Simulation summary

Task: estimate the optB88-vdW result for the (0001) surface of Sc2Hf2Zr in R-3m (t_film = 13.0 Å).
Answer: density of states N(E) averaged over approximately EF ± 0.2 eV 2.001 states/eV per atom

Task: estimate the PBEsol result for LaBi3 in I4/mmm.
Answer: density of states N(E) averaged over approximately EF ± 0.2 eV 0.699 states/eV per atom and average vF 6.649 10⁵ m/s

Q: What does mBEEF give for the (100) surface of Pt4CuGa in C2/m (t_film = 11.0 Å)?
A: The density of states N(E) averaged over approximately EF ± 0.2 eV is 0.699 states/eV per atom.

Task: estimate the r2SCAN result for the (11-20) surface of Ru2CoCu in P-6m2 (t_film = 3.9 Å).
Answer: density of states N(E) averaged over approximately EF ± 0.2 eV 0.894 states/eV per atom, spin polarization around the Fermi energy -7.99 % and max. atomic spin moment ms 2.075 μB

Q: What does r2SCAN give for the (001) surface of BaAgSi in P213 (13.6 Å film)?
A: The density of states N(E) averaged over approximately EF ± 0.2 eV is 0.541 states/eV per atom.

Task: estimate the LDA result for the (101) surface of Ta2Pt in I4/mcm (t_film = 12.0 Å).
Answer: density of states N(E) averaged over approximately EF ± 0.2 eV 0.933 states/eV per atom

Task: estimate the HSE06 result for the (10-10) surface of Sc3PdAl3Si2 in P-62m (17.1 Å film).
Answer: density of states N(E) averaged over approximately EF ± 0.2 eV 0.278 states/eV per atom

Task: estimate the PBEsol result for the (001) surface of Nb5Ru6Pd in Immm (t_film = 19.1 Å).
Answer: density of states N(E) averaged over approximately EF ± 0.2 eV 0.723 states/eV per atom

Q: What does r2SCAN give for a film with its surfaces parallel to the (0001) planes of Ti4In3 (~12 Å slab cut parallel to the {0001} planes of the hexagonal parent structure)?
A: The density of states N(E) averaged over approximately EF ± 0.2 eV is 1.159 states/eV per atom.

Q: What does SG4 give for a film with its surfaces parallel to the (10-10) planes of Y6GaAs2 (thickness: approx. 14 Å, indexing: ordered cell, substitution: La for outermost Y)?
A: The density of states N(E) averaged over approximately EF ± 0.2 eV is 1.363 states/eV per atom.

Q: What does PBEsol give for the (100) surface of Fe3Al4 in I4/mmm (5.9 Å film)?
A: The density of states N(E) averaged over approximately EF ± 0.2 eV is 0.834 states/eV per atom, the spin polarization around the Fermi energy is -20.07 % and the max. atomic spin moment ms is 2.472 μB.

Q: What does r2SCAN give for a film with its surfaces parallel to the (010) planes of NbW (thickness ≈ 11 Å, indexed as {100} in the underlying cubic cell, Ta substituted for the outermost W)?
A: The density of states N(E) averaged over approximately EF ± 0.2 eV is 1.040 states/eV per atom.